First-principles data

With GGA-PBEsol, we obtain for AlB₅N₃As₃ (space group No. 8) a D(E) averaged from about 0.4 eV below to about 0.4 eV above EF of 0.061 states/eV per atom.
With LDA, we obtain for WCo (space group No. 221) a D(E) averaged from about 0.4 eV below to about 0.4 eV above EF of 1.589 states/eV per atom and a largest local magnetic moment (spin contribution) of 0.685 μ_B.
Calculations on TlSe (space group No. 140) with r²SCAN (remark: doubtful) yield a D(E) averaged from about 0.4 eV below to about 0.4 eV above EF of 0.223 states/eV per atom.
Calculations on Ru2IrCo (space group P3m1) (-1% biaxial strain in the (0001) plane) with r²SCAN yield a D(E) averaged from about 0.4 eV below to about 0.4 eV above EF of 0.890 states/eV per atom, a near-EF spin polarization of -12.66 % and a largest local magnetic moment (spin contribution) of 2.086 μ_B.
Calculations on NbW₂MoS₈ (space group No. 25) (+3% equibiaxial strain in (010)) with GGA-PBE yield a D(E) averaged from about 0.4 eV below to about 0.4 eV above EF of 0.224 states/eV per atom.
With GGA-PBEsol, we obtain for Zr3Ta3Al2C4 (space group P3m1) a D(E) averaged from about 0.4 eV below to about 0.4 eV above EF of 0.325 states/eV per atom.
Calculations on InLiSe (space group No. 12) with GGA-PBE yield a D(E) averaged from about 0.4 eV below to about 0.4 eV above EF of 0.154 states/eV per atom.
With r²SCAN, we obtain for WTiC (space group No. 33) (+1.5% equibiaxial strain in (001)) a D(E) averaged from about 0.4 eV below to about 0.4 eV above EF of 0.408 states/eV per atom.
Calculations on Ru2CoNiSi8 (space group Cm) (+1% uniaxial strain along [010]) with GGA-PBEsol yield a D(E) averaged from about 0.4 eV below to about 0.4 eV above EF of 0.305 states/eV per atom, a total energy per atom referenced to zero strain of 0.614 meV atom⁻¹ and a uniaxial stress (tension positive) of 1.566 GPa.
With r2SCAN+rVV10, we obtain for ordered Ta₀.₅Nb₀.₅WS₄ (space group No. 187) a D(E) averaged from about 0.4 eV below to about 0.4 eV above EF of 0.331 states/eV per atom.
With r2SCAN+rVV10, we obtain for NbW₃S₇Se (space group No. 156) (+2% [11̄00] uniaxial strain, lateral dimensions fixed) a D(E) averaged from about 0.4 eV below to about 0.4 eV above EF of 0.184 states/eV per atom.
Calculations on ordered Hf₀.₂₅Zr₀.₂₅Ti₀.₅Si₂ (space group No. 8) (2 GPa) with GGA-PBE yield a D(E) averaged from about 0.4 eV below to about 0.4 eV above EF of 0.275 states/eV per atom.
With GGA-PBE, we obtain for FeCoNi2Si8 (space group Cm) a D(E) averaged from about 0.4 eV below to about 0.4 eV above EF of 0.307 states/eV per atom.
With LAK, we obtain for TiTaW2 (space group P-3m1) (+1% uniaxial strain along [11-20]) a D(E) averaged from about 0.4 eV below to about 0.4 eV above EF of 0.969 states/eV per atom, a total energy per atom referenced to zero strain of 0.811 meV atom⁻¹ and a uniaxial stress (tension positive) of 1.728 GPa.
With r²SCAN, we obtain for Ru₂P (space group No. 62) (-1% equibiaxial strain in (001)) a D(E) averaged from about 0.4 eV below to about 0.4 eV above EF of 0.802 states/eV per atom.
Calculations on HfAu3 (space group R-3m) with r²SCAN yield a D(E) averaged from about 0.4 eV below to about 0.4 eV above EF of 0.587 states/eV per atom.